compound	symmetry	case	functional	remark	conduction-band effective mass [m_e]	expt.
CsGeI2Br	Pmmm	+1% biaxial strain in the (001) plane	DFT (PBE)	-	0.22	-
β-Ge3N4	P63/m	+2.4% uniaxial strain along [0001]	DFT (PBE)	-	0.22	-
rhombohedral CdSiO3 (cadmium metasilicate)	R32	keeping the ZnSiO3 lattice	WC	-	0.34	-
LiBiCr4O8	I-4m2	+3.6% uniaxial strain along [100]	DFT (PBEsol)	-	0.79	-
GaKO2	P63/mmc	-	SCAN	-	0.38	-
tetragonal Li2InAlTe4	I-4	-	DFT (PBEsol)	-	0.48	-
tetragonal Cs2Sn2Cl3Br3	P4mm	+1.6% biaxial strain parallel to (110)	DFT (PBEsol)	-	0.38	-
orthorhombic CsCuCl3 (cesium copper trichloride)	C222_1	+1% biaxial strain parallel to (001)	SCAN	doubtful	4.43	-
rhombohedral Y2ScInN4	R3m	-	DFT (PBE)	-	0.39	-
Ga5NP3As	Imm2	-	DFT (PBEsol)	-	0.07	-
LiCaHGeO4	P21	on the lattice of LiCaHSiO4	PBE+D3(BJ)	-	0.49	-
alpha-PbO2-type tin dioxide	Pbcn	under 6 GPa pressure	r2SCAN meta-GGA	-	0.22	SnO2 (P42/mnm) at ambient pressure: electron mass = 0.3 m_e (density-of-states)
hexagonal barium chloride	-	-1.5% strain along [11-20], no Poisson relaxation	LAK	-	0.58	-
ZrSn3S8	-	ultrathin sheet	DFT-LDA	-	0.36	-
trigonal ordered WSe1.25Te0.75	P3m1	-1.5% strain along [1-100], no Poisson relaxation	RPBE	doubtful	0.45	-
BC8 carbon	-	+2.4% biaxial strain parallel to (110)	DFT (PBEsol)	-	0.43	unstrained C (diamond, Fd-3m): electron mass = 0.386 m_e (single crystal, conductivity, time-resolved cyclotron resonance)
ScInAl2N4	P3m1	-1.5% biaxial strain in the (11-20) plane	rSCAN	-	0.31	-
BaSrHfSnO6	F-43m	-	SCAN	-	0.36	-
GaSBr	-	ultrathin sheet	r2SCAN meta-GGA	-	0.64	-
HfZr2SiO8	Cm	-	DFT (PBEsol)	-	0.94	-
tetragonal ScSi2NbO8	I-4m2	-	DFT-LDA	-	1.89	-
tetragonal SiO2 (silica)	I4_1/amd	-	SCAN	-	0.42	SiO2 (amorphous): electron mass = 0.5 m_e (film, tunnelling effective mass, thermally grown thin oxide, Fowler-Nordheim tunnelling)
Tl2LiBiCl6	P4/mmm	-	DFT (PBE)	-	0.20	-
paraelectric SbSI	Pnma	+1.2% uniaxial strain along [010]	r2SCAN+rVV10	-	0.36	-
monoclinic ZrI4 (zirconium tetraiodide)	P2/c	-	r2SCAN+D3(BJ)	doubtful	1.77	-
rhombohedral Li2ZrMoO6	R3	-	AM05	-	2.75	-
tetragonal NbOCl3 (niobium oxytrichloride)	P-42_1m	-	rev-vdW-DF2	doubtful: the differences between the cells may be largely numerical noise or rounding	7.07	-
YSc2AlN4	I4/mmm	-	DFT (PBEsol)	doubtful: the gap is so narrow that the bands may be inverted	0.22	-
trigonal InYO3	P3m1	-	revPBE	-	0.30	-
LuIn2GaO6	P-6m2	-	DFT (PBEsol)	-	0.20	-
tetragonal CsGeI3 (cesium germanium iodide)	P4/mbm	keeping the CsSnI3 lattice	DFT (PBEsol)	-	0.16	-
monoclinic YIn2AlN4	Pm	-	DFT (PBE)	-	0.15	-